Calculated properties

monoclinic lanthanum disilicate (001) on a hexagonal tungsten mononitride (10$\bar{1}$0) substrate; r²SCAN+rVV10 (remark: an idealized interface; this method failed its lab check); inverse interface capacitance 1/C$_i$ (ions relaxed) 2.8 m²/F; relaxed-ion interfacial contribution to the equivalent oxide thickness 1.0 Å
P63/mmc Sm(0001) on I4/mmm MoSi2(001); r²SCAN+rVV10; work of interfacial separation 3.70 J m⁻²; shortest nearest-neighbor distance across the interface 2.85 Å; Φ(film) − Φ(substrate) -1.27 eV